DFT-PBEsol run on NaIn2Br3 (space group Immm) finished: electron effective mass m* = 0.39 m₀
DFT-HSE06 run on Fr2CsCuF6 (space group Fm-3m) (remark: doubtful) finished: electron effective mass m* = 2.15 m₀
HSE06+D3(BJ) run on Cu2HOCl (space group P4mm) finished: electron effective mass m* = 0.38 m₀
DFT-r2SCAN run on NaSbO2 (sodium antimonite) (space group C2/c) finished: electron effective mass m* = 0.40 m₀
HSE06+D3(BJ) run on C6N6O3 (space group P63/m) finished: electron effective mass m* = 2.69 m₀
AM05 run on CaSiAs2 (space group I-42d) finished: electron effective mass m* = 0.47 m₀
DFT-PBEsol run on Ca2Mg2AsS2Cl (space group Imm2) (remark: doubtful) finished: electron effective mass m* = 0.46 m₀
DFT-PBEsol run on MgCu2SiS2Se2 (space group C2) finished: electron effective mass m* = 0.17 m₀